bixbyite In2O3 [Ia-3], Li on In's site, charge -1, spin 1/2, on the In site with 6 O at a mean 2.19 Å, about C1 symmetry, nucleus: In with 6 O at 2.13 to 2.28 Å, 4.77 Å from the atom with the most spin by DD-PBE0 on HSE06 geometries (remark: this charge is never the stable one) → C_Q(¹¹⁵In) -95.0 MHz, Voronoi atomic spin population ρ 0.000 electrons